Within DFT-r2SCAN, SrCa14La (space group #123) is found to have a nearest-neighbour Ca–Ca distance of 3.87 Å, a NN Ca–La separation of 3.94 Å and a NN Sr–Ca separation of 3.95 Å. Within r2SCAN+rVV10, AuSnTe (space group #156) is found to have a NN Au–Sn separation of 2.80 Å and a NN Au–Te separation of 2.87 Å. Ba6BiSe2At3 (space group #12) was studied in r2SCAN+rVV10, where its NN Ba–Se separation equals 3.27 Å, its NN Ba–Bi separation equals 3.39 Å and its NN Ba–At separation equals 3.60 Å. Within DFT-r2SCAN, Mg2Pd3 (space group #123) is found to have a NN Mg–Pd separation of 2.65 Å and a nearest-neighbour Pd–Pd distance of 2.75 Å. Within DFT-r2SCAN, FePd6Cu2 (space group #69) is found to have a NN Pd–Cu separation of 2.58 Å and a NN Fe–Pd separation of 2.59 Å. Within r2SCAN+rVV10, Ba2AgZrS5 (space group #36) is found to have a NN Ag–S separation of 2.38 Å, a NN Zr–S separation of 2.48 Å and a NN Ba–S separation of 3.05 Å. Within DFT-r2SCAN, NiZr2S4 (space group #8) is found to have a NN Ni–S separation of 2.19 Å and a NN Zr–S separation of 2.54 Å. Within DFT-r2SCAN, La2Mg2Ni15 (space group R-3m) is found to have a nearest-neighbour Ni–Ni distance of 2.41 Å, a nearest-neighbour Mg–Mg distance of 2.51 Å and a NN La–Ni separation of 2.99 Å.